Compound, Symmetry, Method, n-type DOS effective mass [m_0], Conduction-band effective DOS at 300 K [cm⁻³], Energy separation between the two lowest conduction bands [eV], m_h [m_0], DOS effective mass m*_DOS (holes) [m_0], Effective density of states in the valence band at 300 K [cm⁻³]
rhombohedral Ba2PCl, R-3m, r2SCAN+rVV10, 1.1, 3e+19, 2.29, 3.8, 11, 8.9e+20
C19H21NO3, P1, r2SCAN+rVV10, 7.5, 5.2e+20, 0.16, 15, 9.0, 6.7e+20
tetragonal YAgMgF6, P4_2nm, DFT (r2SCAN), 0.61, 1.2e+19, 1.11, 5.0, 22, 2.6e+21
SrSn2Te3, P-3m1, r2SCAN+rVV10, 0.28, 3.8e+18, 0.24, 0.20, 0.21, 2.4e+18